Computed values

[PBEsol ΔSCF on r2SCAN geometries] 2H-WSe2 [P63/mmc], P on Se's site next to a vacancy of Se, 2H polytype, at the measured lattice, charge -1, atom: W with 1 P at 2.42 Å and 4 Se at 2.51 to 2.53 Å, 2.4 Å from the defect (remark: such values missed their lab check, which had only other elements): W 4f core-level shift (CLS) referenced to the ideal bulk crystal = -0.56 eV
[r2SCAN ΔSCF] 2H-tungsten disulfide [P63/mmc], C substituting for S neighboring C substituting for S (C_S–C_S), 2H polytype, at the measured lattice, charge 0, atom: W with 2 C at 2.03 Å and 4 S at 2.40 Å, 2.0 Å from the defect (remark: such values missed their lab check, which had only other elements): W 4f core-level shift (CLS) referenced to the ideal bulk crystal = -0.45 eV, initial-state component of the tungsten 4f XPS chemical shift, referenced to the defect-free host = -0.45 eV, final-state contribution to the W 4f core-level shift relative to the perfect crystal = 0.00 eV